First-principles data

Formula & Symmetry & System & Theory & Result \\
\hline
La2YLuO6 & Pm, no. 6 & - & PBE & E_f -3.5 eV atom⁻¹ \\
HfGeSi2O8 & Pmmm & +3.6% uniaxial strain along [100] & PBE & first-shell Ge bond distance (max.) 1.980 Å; mean transverse strain ε_trans -1.202 % \\
Pd3P & Pnma & +1.6% uniaxial strain along [010], other dimensions held & PBEsol & N(E) within ~0.4 eV of EF 0.388 states/eV per atom; strain energy 2.675 meV/atom; stress along the uniaxial loading direction (positive for tension) 3.754 GPa \\
defect chalcopyrite mercury indium selenide & - & +1.5% biaxial strain in the (001) plane & PBE & hole conductivity effective mass (directional harmonic mean) 0.227 m_e; strain energy 1.249 meV/atom; mean in-plane stress σ∥ (positive = tensile) 0.445 GPa \\